r²SCAN+rVV10 predicts that the removal of one surface atom as GeO(g) on Ge(111) surface with each top-layer Ge bonded to one H, after 21.7 O/nm² are adsorbed (surface area of 1.25 nm² per cell) (remark: not checked against measurements; a rebuilt layer, which a real surface needn't reach; an upper bound) has a minimum removal energy over the sites sampled, any ligands coming from the surface of 4.22 eV.
DFT-r2SCAN predicts that a N_O-F_O pair in rutile tin dioxide (charge 0, C2v symmetry, local vibrational mode: the highest of 3) (remark: its lab check passed, but had no case like this; may lie within the host's longitudinal optical band) has a harmonic ¹⁴N → ¹⁵N isotope shift for the defect N atom of -21.8 1/cm.
r²SCAN+rVV10 + transition-state theory with a kT/h prefactor predicts that oxygen vacancy (V_O) close to the interface between amorphous HfO2 and amorphous SiO2 (model 2) (1.2 Å into the amorphous SiO2 from interface 1, total charge 0, reaction: Si-Si + H2O → Si-OH + H-Si) (remark: one path at one site in one model; not checked against measurements) has a lg(kf/s⁻¹), ZPE-corrected, at 125 °C of -10.4, a lg(kf/s⁻¹), ZPE-corrected, at 400 °C of -0.7, a decadic logarithm of the ZPVE-corrected rate constant of the reverse reaction in s⁻¹ at 125 °C of -15.3 and a decadic logarithm of the ZPVE-corrected rate constant of the reverse reaction in s⁻¹ at 400 °C of -3.5.
DFT-r2SCAN gives C_i diffusion in tetragonal Ta4N3 in #139 (along the migration path, C displaces a host N atom and occupies its site) (remark: not checked against measurements; a lower path may have been missed) an Em (3D diffusion, without ZPE) of 4.60 eV and a migration energy for three-dimensional diffusion including zero-point energy of 4.58 eV.
binary-encounter-Bethe (BEB) theory on G0W0 levels//ωB97X-D3(BJ) predicts that gaseous Ir(NMe2) (name: (dimethylamido)iridium) (remark: not checked against measurements) has a total electron ionization cross section at 50 eV of 16.8 Å², a total electron ionization cross section at 70 eV of 17.3 Å², a total electron ionization cross section at 100 eV of 16.6 Å², a total electron ionization cross section at 200 eV of 13.0 Å², a total electron ionization cross section at 500 eV of 7.58 Å² and a total electron ionization cross section at 1000 eV of 4.59 Å².
r²SCAN on HSE06 geometries gives O on C's site next to Ti on Si's site in 4H-SiC in P63mc (4H polytype, charge -1, spin 1/2, on the hexagonal site of C and the quasi-cubic site of Si, about Cs symmetry, nucleus: O with 2 Si at 1.68 Å and 1 Ti at 2.04 Å, part of the defect, 2.04 Å from the atom with the most spin) (remark: the sign means little, as η is near 1) a quadrupolar coupling constant χ of oxygen-17 of 6.17 MHz.
r²SCAN+rVV10 predicts that HfO2:(Al,H) in the polar Pca2₁ phase, 6.25% cation-site Al and 3.12% anion-site H (no applied stress, one quasirandom Hf30Al2O62H2 supercell, lowest-energy route found for polarity inversion of 32 f.u., path unconstrained) (remark: not checked against measurements) has a polarization reversal barrier of 63.5 meV per formula unit.
LAK on r²SCAN geometries predicts that a Ga atom (bonded to 4 O at 1.81 to 1.89 Å) (the higher in coupling of 2 such) in amorphous Ga-Zn oxide (Ga:Zn = 1:1) (defect-free, quenched sample 6) (remark: such values missed their lab check; a learned potential made the glass) has a gallium-71 quadrupolar coupling C_Q of -16.0 MHz.
DD-PBE0 on HSE06 geometries predicts that a Ti_Al-Ge_Al pair in 2H-aluminum nitride (charge +1, spin 1/2, about Cs symmetry, nucleus: Al with 4 N at 1.87 to 1.90 Å, 3.16 Å from the atom with the most spin, mean of 2 alike) has a ²⁷Al CQ of 2.15 MHz and a net unpaired spin inside the atomic Voronoi polyhedron of 0.003 electrons.
PBEsol ΔSCF on r²SCAN+rVV10 geometries gives an O atom (bonded to H and C, and to Al of the surface) of intact adsorbed HCOOH on bare Al(111) surface (surface coverage 0.91 nm⁻²) (remark: its lab check passed, but had no case like this) a BE(O 1s) relative to the Fermi edge with single-line experimental calibration of 533.36 eV.
transition-state theory on r²SCAN+rVV10 gives the reaction O-Mn(iPr-amd)* + H2 → O-MnH* + HiPr-amd (co-reactant's ligand exchange; following O-H* + Mn(iPr-amd)2 → O-Mn(iPr-amd)* + HiPr-amd; the grafted Mn is bonded to one O and one OH of the surface; iPr-amd = N,N'-diisopropylacetamidinato) on low-cristobalite SiO2(101) with 4.9 single silanol groups per square nanometre (A = 1.63 nm² per surface cell) (remark: this method missed its lab check on barriers; a lower path may exist; the products lie above the transition state) a log₁₀ of the rate of crossing the barrier from the gas, per free site, in s⁻¹, at p = 1 Torr and T = 100 °C of -9.7, a log₁₀ of the rate of crossing the barrier from the gas, per free site, in s⁻¹, at p = 1 Torr and T = 200 °C of -6.8, a log₁₀ of the rate of crossing the barrier from the gas, per free site, in s⁻¹, at p = 1 Torr and T = 300 °C of -5.0 and a log₁₀ of the rate of crossing the barrier from the gas, per free site, in s⁻¹, at p = 1 Torr and T = 400 °C of -3.7.
r²SCAN+rVV10 gives the band of the rock of NH2 bonded to Si (the lower in wavenumber of 2 such; 2 modes per cell) at the reacting site after the step N-H* + MoF6 → N-MoF5* + HF on (0001) surface of β-Si3N4 bearing 6.0 NH2 and 6.0 NH per square nanometer (in-plane cell area of 1.5 nm²) (remark: such values missed their lab check in r2SCAN+rVV10; other bonds also changed, which the equation doesn't show; the product may have lower forms) a lower end of the band's harmonic frequency range of 806 1/cm and a harmonic wave number of the uppermost mode in the band of 839 1/cm.
DFT-r2SCAN gives an O atom (bonded to 3 In; 3.71 Å from the defect) at interstitial H (charge -1; as a hydroxyl; nearest metals In at 2.4 Å, In at 2.6 Å, In at 2.6 Å, In at 2.9 Å and In at 2.9 Å) in In2O3 with an amorphous structure (remark: such values missed their lab check; a learned potential made the glass; it may ionize in a larger cell; metals trap two of the electrons, and in HSE06 such forms are almost never as stable as charge +1; includes a lasting rearrangement of the glass) a NQCC C_Q for ¹⁷O of 5.33 MHz and a η (EFG) of 0.60.
DFT-r2SCAN gives an In atom (bonded to 5 O; 3.45 Å from the defect) at an O vacancy with one H 2.1 Å away (charge -1; as H on metal; the missing O was bonded to 1 In and 2 Ga; the metals nearest to the vacant site are Ga at 1.4 Å, In at 1.7 Å, Ga at 2.5 Å, Ga at 3.4 Å and Ga at 3.4 Å) in amorphous In-Ga mixed oxide with a molar In-to-Ga ratio of 1:1 (remark: not checked against measurements; a learned potential made the glass; the structure isn't a minimum in HSE06; metals trap two of the electrons, and in HSE06 such forms are almost never as stable as charge +1; without the cell's charged background, about 0.2 eV higher per unit of positive charge; with the core hole its sign may differ) an initial-state ΔBE(In 1s) vs. the In mean in the defect-free film of -0.18 eV and an initial-state In 1s core-level binding energy shift relative to the same atom in the defect-free structure of -0.11 eV.
rev-vdW-DF2//r²SCAN+rVV10 gives the etch step *PH2 + *PH → *P + PH3(g) (PH3 forming from PH2 and a neighbouring PH; once the site has reacted with 3 HCl) on clean (110) facet of GaP (simulation cell of 1.25 nm²) (remark: not checked against measurements; the initial surface may have a lower form; the product's form varies between like surfaces) a rxn energy (to sep. products) of 1.98 eV and a ΔEr with products still adsorbed of 1.11 eV.
HSE06 + transition-state theory with r²SCAN prefactors predicts that interstitial F in amorphous In-Ga-Zn-O with an In:Ga:Zn atomic ratio of 2:2:1 (avg. over sites) (remark: a learned potential made the glass; not checked against measurements; a lower hop is often missed; one hop doesn't show how mobile it is) has a lg of the lowest-barrier F migration-hop rate in s⁻¹, charge -1, at 100 °C of 1.1, a lg of the lowest-barrier F migration-hop rate in s⁻¹, charge -1, at 250 °C of 4.4 and a lg of the lowest-barrier F migration-hop rate in s⁻¹, charge -1, at 400 °C of 6.3.